formula	space group	functional	result
rhombohedral PbSi₄C₅	R3m, #160	PET-OMat-S (machine-learned potential)	lowest optical phonon frequency at Γ (imaginary shown as negative) 72.16 1/cm
monoclinic Pt₇TiSi₅Ge₃	Pm, #6	PET-OMat-S (machine-learned potential)	VRH shear modulus G 44.26 GPa; modulus of elasticity (Hill average) 120.7 GPa; Poisson's ratio from the Hill-averaged bulk and shear moduli 0.363; longitudinal sound velocity v_l (polycrystalline) 4.235 km s⁻¹; polycrystalline transverse sound velocity 1.962 km s⁻¹; Debye temperature from elastic constants 261.1 K
Y2AlBN4	Pm	PET-OMat-S (machine-learned potential)	cell volume per atom 12 Å³ per atom
Cd2MgZnTe4	Fmm2	HSE06@PBE	calculated band gap 1.8 eV